Simulation summary

MoPd₂Zn (space group I4/mmm) by HSE06 => formation energy -0.05 eV/atom
Hg3Zn2Se2Te3 (space group Imm2) by r²SCAN => formation energy -0.39 eV/atom
LaCuSb (space group P-6m2) by BEEF-vdW => formation energy -0.76 eV/atom
HgTl₂SnBr₄ (space group C2/m) by PET-MAD-S 1.6 (machine-learned potential) => formation energy -0.88 eV/atom